Simulation summary

formula, space group, system, measured, theory, remark, result
tungsten sulfide (WS2), "R-3m, no. 166", -, "WS2 (P63/mmc): band gap = 1.4 eV (bulk, indirect)", BEEF-vdW, -, computed band gap 0.00 eV
two-layer pseudowollastonite (CaSiO3), C2/c, +1% biaxial strain in the (001) plane, -, revPBE0, -, computed band gap 7.42 eV
ordered In0.6Ga0.4P0.6Sb0.4, "R3m, no. 160", "ε_[1-100] = +1%, uniaxial", -, DFT (PBEsol), -, lowest optical phonon at the zone centre (negative if imaginary) 23.94 cm⁻¹
HfSb2, P4/nmm, -, -, HSE06 hybrid DFT, -, density of states within about 0.2 eV of the Fermi level 0.309 states/eV per atom
HfZrMoN2, R3m, -, -, HSE06 hybrid DFT, -, formation energy -1.16 eV/atom
intermetallic V2MoCo9, "P-3m1, no. 164", -, -, HISS, -, computed band gap 0.00 eV
Nb2TiSiC4, P3m1, +3% shear strain between [1-100] and [0001], -, HSE06 hybrid DFT, -, energy relative to the unstrained cell 2.285 meV/atom; shear stress 2.134 GPa
ordered Ga1.5Al0.5NP, "Cm, no. 8", +1.5% axial strain along [010] at fixed cross-section, -, DFT (PBEsol), without LO-TO splitting, highest zone-center phonon 555 cm-1
intermetallic HfTiWPd, "P4mm, no. 99", same cell size and shape as HfTiNbPd, -, AM05+SOC, -, density of states within about 0.2 eV of the Fermi level 0.745 states/eV per atom; mean Fermi velocity 3.590 10⁵ m/s
In3P2Sb, "P3m1, no. 156", same cell size and shape as In3P2As, -, B3PW91, -, computed band gap 0.53 eV
titanium gallium germanide (Ti2GaGe3), "Amm2, no. 38", -, -, AM05, -, computed band gap 0.00 eV
ordered Mg0.25Zn0.75S0.25Se0.75, "Pmm2, no. 25", -, -, PET-MAD-S 1.6 (machine-learned potential), -, volume 22.7 Å³/atom
intermetallic LaTi2Zn4, "I4/mmm, no. 139", -, -, HISS, -, density of states within about 0.2 eV of the Fermi level 0.484 states/eV per atom
ordered K1.5Na0.5Te, "P-4m2, no. 115", -, -, optB88-vdW, doubtful, hole mass (harmonic mean over directions) 8.297 m_e
ordered W0.5Mo0.5Co, "Cmmm, no. 65", -, -, DFT (PBEsol), -, "density of states within about 0.2 eV of the Fermi level 0.639 states/eV per atom; shear modulus (Hill average) 136.2 GPa; Young's modulus (Hill average) 354.1 GPa; Drude plasma energy (mean over directions) 6.462 eV; resistivity times mean free path, ρλ (mean over directions) 7.485 10⁻¹⁶ Ω m²; Poisson's ratio (Hill average) 0.300"
Ga4GeAs2Se, "I-42m, no. 121", same cell size and shape as Ga4GeSb2Se, -, DFT-LDA, -, computed band gap 0.00 eV